First-principles data

* triclinic Gd8Al7SbO24 (P-1): r2SCAN (remark: the magnetic order is undecided) largest atomic moment 6.86 μB, magnetisation 0.00 T, lead of parallel spins over the best other order -2 meV per magnetic atom
* tetragonal VNi intermetallic (I4_1/amd): r2SCAN largest atomic moment 1.08 μB, magnetisation 0.76 T, size of the spin polarisation at Fermi level 22 %, lead of parallel spins over the best other order 30 meV per magnetic atom